DFT results

PBE0@PBE gives a sheet of PbS an ionization potential of 5.04 eV.
DFT-r2SCAN predicts that a 2D sheet of BiSbSe3 (+2% biaxial strain in its plane) (remark: doubtful) has an ionization potential of 5.96 eV.
r²SCAN+rVV10 gives a 2D sheet of ZrHf2S6 an ionization potential of 6.66 eV.
DFT-r2SCAN predicts that a sheet of Bi2Br3I3 (+4.8% uniaxial strain in its plane, at right angles to a shortest lattice vector, other dimensions held) (remark: doubtful) has an ionization potential of 7.11 eV.
DFT-PBE gives a 2D sheet of BiSbGa2Te6 (remark: doubtful) an ionization potential of 4.95 eV.
DFT-PBEsol predicts that a 2D sheet of Sb2Se2Te (remark: doubtful) has an ionization potential of 4.98 eV.
DFT-PBE gives a 2D sheet of zirconium(IV) sulfide (ZrS2) (+2% biaxial strain in its plane) an ionization potential of 6.58 eV.
DFT-PBEsol predicts that a 2D sheet of WSeTe (+1.5% uniaxial strain along a shortest lattice vector) (remark: doubtful) has an ionization potential of 5.35 eV.
HSE06@PBE gives a sheet of LiNbCl6 an ionization potential of 8.44 eV.
DFT-PBE predicts that a 2D sheet of ordered HfSe1.5S0.5 (+1.6% uniaxial strain along a shortest lattice vector) has an ionization potential of 5.71 eV.
DFT-r2SCAN gives a sheet of SnSSe an ionization potential of 6.51 eV.
DFT-HSE06 predicts that a sheet of TiSSe (on the lattice of SnSSe) (remark: doubtful) has an ionization potential of 6.24 eV.
AM05 predicts that a 2D sheet of Bi2Sb2S3Te2Se (remark: doubtful) has an ionization potential of 4.96 eV.
HSE03 gives a 2D sheet of ordered Hf0.75Zr0.25Se2 an ionization potential of 6.02 eV.
DFT-PBE gives a 2D sheet of ordered SnS1.5Se0.5 (remark: doubtful) an ionization potential of 6.29 eV.
DFT-PBE gives a 2D sheet of germanium(II) oxide (GeO) (on the lattice of NiO) an ionization potential of 5.00 eV.
DFT (LDA) predicts that a 2D sheet of ordered W0.25Mo0.75O3 (remark: doubtful) has an ionization potential of 8.83 eV.
r²SCAN+rVV10 predicts that a 2D sheet of chromium(III) bromide (CrBr3) has an ionization potential of 7.02 eV.
WC predicts that a 2D sheet of ordered Hf0.5Zr0.5S2 has an ionization potential of 6.45 eV.
RPBE gives a sheet of AuCl an ionization potential of 5.78 eV.
HSE06@PBE predicts that a 2D sheet of ZnBi2Te4 (+2.4% biaxial strain in its plane) has an ionization potential of 5.40 eV.
HSEsol predicts that a 2D sheet of germanium monoselenide (GeSe) has an ionization potential of 4.53 eV.
DFT-PBEsol gives a sheet of B2PN (-0.8% uniaxial strain along a shortest lattice vector) an ionization potential of 4.72 eV.
r²SCAN+rVV10 predicts that a sheet of TaNbSe2S2I4 (+3% uniaxial strain in its plane, at right angles to a shortest lattice vector) has an ionization potential of 5.35 eV.